We ran r2SCAN+rVV10 on a (001)-oriented HfFeGe surface (space group I4/mmm) (19.7 Å thick film) (remark: doubtful: it includes the strain energy of another functional's geometry) and found that its surface energy γ is 1.99 J/m^2.
When the (10-11) surface of Rh2AgSn4 (space group R-3m) (7.3 Å film) is calculated with r2SCAN+D3(BJ), the surface energy γ is 1.08 J/m^2.
When kotulskite (palladium monotelluride) is calculated with r2SCAN, the electronic density of states near the Fermi level (within about 0.4 eV) is 0.501 states/eV per atom.
We ran HSEsol+SOC on Mn substituting for Ti (site 2 of 2) in Ti8GaC4 (space group C2/m) (1 out of 16) and found that its electronic density of states near the Fermi level (within about 0.4 eV) is 0.407 states/eV per atom.
We ran r2SCAN+D3(BJ) on a neutral Si vacancy (5-fold site) in CaCu4Si3 (space group P4/mmm) (32-atom cell) and found that its electronic density of states near the Fermi level (within about 0.4 eV) is 0.338 states/eV per atom.
We ran HSE06 on neutral Na on the Sn site (site 1 of 2) in ordered Na0.5Li0.5SnBr3 (space group R3) (cell size N_atoms = 30) (remark: doubtful) and found that its net magnetic moment of the simulation cell (spin only) is 0.500 Bohr magnetons and its highest spin moment of any atom is 0.158 Bohr magnetons.
When a neutral vacancy on the Al sublattice (11-fold site) in TiPtAl5 (space group P4/mmm) (cell size N_atoms = 28) is calculated with SCAN, the electronic density of states near the Fermi level (within about 0.4 eV) is 0.433 states/eV per atom.
When a (110) film of Ti3Te4 (about 7 Å thick) is calculated with r2SCAN, the electronic density of states near the Fermi level (within about 0.2 eV) is 0.802 states/eV per atom.
We ran r2SCAN on a (010)-oriented Mn3Fe2Co surface (space group Cmm2) (5.9 Å thick film) and found that its electronic density of states near the Fermi level (within about 0.2 eV) is 0.723 states/eV per atom, its spin polarisation near the Fermi level is -56.98 % and its highest spin moment of any atom is 4.065 Bohr magnetons.
When a (001)-oriented Ca3CrN3 surface (space group Cmcm) (12.5 Å thick film) is calculated with PBEsol, the theoretical band-gap energy is 0.00 eV.
When PtPd2Ni4 (space group R3m) is calculated with PBEsol, the electronic density of states near the Fermi level (within about 0.2 eV) is 1.578 states/eV per atom, the spin polarisation near the Fermi level is -74.88 % and the highest spin moment of any atom is 0.820 Bohr magnetons.
We ran PET-MAD-S 1.6 (machine-learned potential) on Ti substituting for Zr in Hf3Zr3VBi2 (space group P31m) (1 out of 9) and found that its ΔE_sub is 0.65 eV.